First-principles data

[PBE0-D3(BJ)/SMD//B3LYP-D4 with no outer waters] aqueous conversion of [Ti(C5HF6O2)(OH)3(H2O)] (distorted octahedral, singlet, ligand bound by 2 carbonyl O) to [TiO(C5HF6O2)(OH)(H2O)] (square pyramidal, singlet, ligand bound by 2 carbonyl O), balanced by liquid water; ligand, in any protonation state: hexafluoroacetylacetonate (remark: not checked against measurements): standard-state Gibbs free energy change (25 °C) = 15.4 kJ mol⁻¹
[LC-ωPBE-D3(BJ)/SMD//B3LYP-D4 with no outer waters] the aqueous conversion of [Mn(C2H4NO2)(H2O)4]⁺ (octahedral, sextet, ligand bound by 1 amine N and 1 carboxyl O) to [Mn(C2H4NO2)(H2O)3]⁺ (trigonal bipyramidal, sextet, ligand bound by 1 amine N and 1 carboxyl O), balanced by liquid water; ligand, in any protonation state: glycinate (remark: not checked against measurements): standard-state Gibbs free energy change (25 °C) = 7.0 kJ mol⁻¹